Formula  Symmetry  Case  Theory  Remark  Calculated band-gap energy [eV]  lab value
In2AuSb3  Cm  Imm2 order  RPBE  -  0.00  -
LiTi3O6  P-3m1  -  DFT (PBEsol)  -  0.00  -
TiW2NbO8  Cmm2  -  WC  -  0.00  -
2H-MoTe2  P63/mmc  +2% biaxial strain in the (0001) plane, other dimensions held  HSE06@PBE  -  1.06  unstrained MoTe2 (2H, P63/mmc): band gap = 1.0 eV
In2PAs  P3m1  +3% biaxial strain in the (0001) plane  HSEsol  -  0.34  -
BVO4  I-4  +1.6% uniaxial strain along [110]  GW (G0W0 from PBE)  -  5.16  -
VMo3Te2S6  Pm  -  DFT-LDA  -  0.00  -
GaAl5P3Sb3  Cm  -  DFT-LDA  -  0.00  -
Sn3Ge3Se3TeS2  Amm2  -  WC  doubtful: the gap is so narrow that the bands may be crossed or inverted  0.10  -
CdSnSi2O6  C2/c  +2.4% biaxial strain in the (001) plane  DFT-LDA  -  2.69  -
Mg7V  I4/mmm  +1.2% biaxial strain in the (110) plane  LAK  -  0.00  -
Ag3Cu3Sn2  Pm  +2% uniaxial strain along [001]  PBE+D3(BJ)  -  0.00  -